Calculated properties

clean MnO(100), reaction Mn* + AlCl3(g) → [1 Al in Mn's place, with 1 Cl adsorbed]* + MnCl2(g) at a top Mn atom (originally bonded to 5 O), lateral cell area of 1.35 nm²
functional: r2SCAN+rVV10
remark: not checked against measurements
ΔE_conv: -1.10 eV

bare m-ZrO2(-111) surface, reaction Zr* + 2 Al(C2H5)3(g) → [2 Al in Zr's place, with 2 C2H5 adsorbed]* + Zr(C2H5)4(g) at a top Zr atom (originally bonded to 6 O), lateral cell area of 1.33 nm²
functional: rev-vdW-DF2//r2SCAN+rVV10
remark: not checked against measurements; a state may be metastable
ΔE_conv: -0.27 eV

bare alpha-Fe2O3(01-12), reaction Fe* + WF6(g) → [1 W in Fe's place, with 3 F adsorbed]* + FeF3(g) at a top Fe atom (originally bonded to 5 O), lateral cell area of 1.35 nm²
functional: RPBE//r2SCAN+rVV10
remark: not checked against measurements; a structure isn't fully relaxed
ΔE_conv: -0.05 eV

amorphous SiO2 with 1.4 free OH per nm², reaction Si* + 2 BF3(g) → [2 B in Si's place, with 2 F adsorbed]* + SiF4(g) at a top Si atom (originally bonded to 4 O), lateral cell area of 1.45 nm²
functional: r2SCAN+rVV10
remark: not checked against measurements; a state may be metastable; one patch of a glass that a learned potential made; the site is in a strained three-membered ring; the surface is metastable, as it has a lower form
ΔE_conv: -2.54 eV

clean Cr2O3(01-12), reaction Cr* + TiF4(g) → [1 Ti in Cr's place, with 1 F adsorbed]* + CrF3(g) at a top Cr atom (originally bonded to 5 O), lateral cell area of 1.32 nm²
functional: HSE06-D3(BJ)//r2SCAN+rVV10
remark: not checked against measurements
ΔE_conv: 0.66 eV

bare bixbyite Sc2O3(111), reaction Sc* + Ga(CH3)3(g) → [1 Ga in Sc's place]* + Sc(CH3)3(g) at a top Sc atom (originally bonded to 5 O), 1.67 nm² cell
functional: RPBE//r2SCAN+rVV10
remark: not checked against measurements
ΔE_conv: 5.03 eV

clean CoO(100), reaction Co* + MoF6(g) → [1 Mo in Co's place, with 4 F adsorbed]* + CoF2(g) at a top Co atom (originally bonded to 5 O), lateral cell area of 1.42 nm²
functional: r2SCAN+rVV10
remark: not checked against measurements; the new atom lies far from the old one's site
ΔE_conv: -0.85 eV